DFT results

| crystal | system | theory | remark | result |
|---|---|---|---|---|
| bare a-HfO₂ | reaction Ru(EtCp)2 → Ru(EtCp)* + EtCp* (Ru(EtCp)2 = bis(ethylcyclopentadienyl)ruthenium), A = 1.19 nm² per cell | optB88-vdW//r2SCAN+rVV10 | r2SCAN+rVV10 missed its lab check on barriers; a lower path may exist; one patch of a glass that a learned potential made | TS energy relative to separated reactants 0.84 eV |
| amorphous Si3N4 with 4.3 NH2 and 4.3 NH per nm² | reaction N-H* + Hf(NMe2)4 → N-Hf(NMe2)3* + HNMe2 (Hf(NMe2)4 = tetrakis(dimethylamido)hafnium) at a full inhibitor layer of pinacolborane (bound by HBpin + H* → BC6H12O2* + H2; 1.7 per nm²), 1.16 nm² cell | rev-vdW-DF2//r2SCAN+rVV10 | not checked against measurements; its edge-sharing tetrahedra may be unusually reactive; one patch of a glass that a learned potential made; the slab has a lower form | TS energy relative to separated reactants 0.85 eV; activation barrier from the adsorbed state 1.60 eV; E_TS(inhibited) − E_TS(uninhibited), each at its best site 1.49 eV; reaction energy with the products still adsorbed, referenced to the separated reactants 0.79 eV; energy of the separated products relative to the separated reactants 1.23 eV |
| clean W(110) | reaction Si(OH)(OtBu)3 → Si(OH)(OtBu)2* + OtBu* (Si(OH)(OtBu)3 = tris(tert-butoxy)(hydroxy)silane) at a full inhibitor layer of (dimethylamino)trimethylsilane (bound by SiMe3(NMe2) → SiC5H14N* + ½ H2; 2.0 per nm²), less one molecule per cell,, A = 1.48 nm² per cell | r2SCAN+rVV10 | not checked against measurements; an unconfirmed saddle | TS energy relative to separated reactants 0.77 eV; activation barrier from the adsorbed state 2.19 eV; E_TS(inhibited) − E_TS(uninhibited), each at its best site 2.64 eV |
| clean Cu(111) | reaction C8H17S* + H2 → OctSH + H* at a full inhibitor layer of 1-octanethiol (bound by OctSH → C8H17S* + ½ H2; 6.1 per nm²), A = 1.48 nm² per cell | r2SCAN+rVV10 | this method missed its lab check on layers' densities and losses; a higher saddle may lie on the way | TS energy relative to separated reactants 1.19 eV; largest barrier from a minimum on the path itself 0.83 eV |
| clean Ru(0001) | reaction [C6H17N2Si]* + HfCp2Me2 → Me* + [C6H17N2Si]Hf(C5H5)2Me* (HfCp2Me2 = bis(cyclopentadienyl)dimethylhafnium) at a full inhibitor layer of bis(dimethylamino)dimethylsilane (bound by SiMe2(NMe2)2 → SiC6H17N2* + ½ H2; 1.9 per nm²), A = 1.57 nm² per cell | rev-vdW-DF2//r2SCAN+rVV10 | not checked against measurements; an unconfirmed saddle | TS energy relative to separated reactants 1.83 eV; activation barrier from the adsorbed state 2.40 eV |
| bare TiN(100) | reaction Ru(tmm)(CO)3 → Ru(tmm)(CO)2* + CO* (Ru(tmm)(CO)3 = tricarbonyl(trimethylenemethane)ruthenium) at a full inhibitor layer of pinacolborane (bound by HBpin → HBpin*; 2.2 per nm²), 1.78 nm² cell | r2SCAN+rVV10 | not checked against measurements; from a constrained structure, not a true saddle | TS energy relative to separated reactants 0.86 eV; activation barrier from the adsorbed state 1.27 eV; E_TS(inhibited) − E_TS(uninhibited), each at its best site 1.63 eV |
| amorphous SiO₂ surface bearing 4.1 OH groups per nm² | reaction O-[C6H15Si]* + HfCl4 → O-HfCl3* + [C6H15Si]Cl at a full inhibitor layer of (tert-butyl)(dimethylamino)dimethylsilane (bound by SiMe2(tBu)(NMe2) + H* → SiC6H15* + C2H7N; 2.1 per nm²), A = 1.45 nm² per cell | optB88-vdW//r2SCAN+rVV10 | not checked against measurements; one patch of a glass that a learned potential made; the slab has a lower form | TS energy relative to separated reactants 1.52 eV; activation barrier from the adsorbed state 2.38 eV; reaction energy with the products still adsorbed, referenced to the separated reactants -0.18 eV; energy of the separated products relative to the separated reactants 0.13 eV |
| (2×1) oxygen-covered Mo(110) surface (½ ML in threefold sites) | reaction Ru(EtCp)2 → C14H17Ru* + H* (by C-H scission, on the surface's metal atoms; Ru(EtCp)2 = bis(ethylcyclopentadienyl)ruthenium) at a full inhibitor layer of aniline (bound by aniline → C6H6N* + ½ H2; 3.9 per nm²), less one molecule per cell,, A = 1.82 nm² per cell | rev-vdW-DF2//r2SCAN+rVV10 | not checked against measurements | TS energy relative to separated reactants 0.88 eV; activation barrier from the adsorbed state 1.49 eV; E_TS(inhibited) − E_TS(uninhibited), each at its best site 1.10 eV; reaction energy with the products still adsorbed, referenced to the separated reactants 0.15 eV |
| amorphous Al₂O₃ surface bearing 7.2 OH groups per nm² | reaction O-[C3H9Si]* + MoO2(acac)2 → O-MoO(acac)2(O[C3H9Si])* (MoO2(acac)2 = bis(acetylacetonato)dioxomolybdenum) at a full inhibitor layer of (dimethylamino)trimethylsilane (bound by SiMe3(NMe2) + H* → SiC3H9* + C2H7N; 2.7 per nm²), A = 1.11 nm² per cell | HSE06-D3(BJ)//r2SCAN+rVV10 | not checked against measurements; one patch of a glass that a learned potential made; the slab has a lower form | TS energy relative to separated reactants 1.08 eV; activation barrier from the adsorbed state 2.09 eV; reaction energy with the products still adsorbed, referenced to the separated reactants 0.38 eV |